Computed values

Formula, System, Functional, Remark, Result
OH-terminated amorphous SiO2 (4.1 OH nm⁻²), "reaction AcOH → OAc* + H* (by O-H scission, opening one of the surface's Si-O bonds; AcOH = acetic acid), 1.45 nm² slab cell, gas phase at 10 Pa", transition-state theory on r2SCAN+rVV10, "this method missed its lab check on sticking probabilities; a lower path may exist; one patch of a glass that a learned potential made; the product can fall back, so it assumes a further step that takes 1 s; the slab has a lower form; with estimated vibrations", "log10 of the net rate per site in s⁻¹, ignoring competing reactions (150 °C) -6.7; log10 of the net rate per site in s⁻¹, ignoring competing reactions (250 °C) -6.0; log10 of the net rate per site in s⁻¹, ignoring competing reactions (350 °C) -7.1; log10 of the net rate per site in s⁻¹, ignoring competing reactions (450 °C) -8.1"
hydroxylated m-ZrO2(-111) with 4.5 × 10¹⁴ bridging OH/cm², "reaction MoCl5 → MoCl4* + Cl* at a full inhibitor layer of bis(dimethylamino)dimethylsilane (bound by SiMe2(NMe2)2 + H* → SiC4H12N* + C2H7N; 2.3 per nm²), 1.33 nm² slab cell, gas phase at 10 Pa", transition-state theory on optB88-vdW//r2SCAN+rVV10, "not checked against measurements; from a constrained structure, not a true saddle; the final products' energy is unknown; the reference layer relaxed to a lower form; with estimated vibrations", "log10 of the net rate per site in s⁻¹, ignoring competing reactions (250 °C) -33.8; log10 of the net rate per site in s⁻¹, ignoring competing reactions (400 °C) -26.4; log10 of the net rate per site in s⁻¹, ignoring competing reactions (550 °C) -21.6"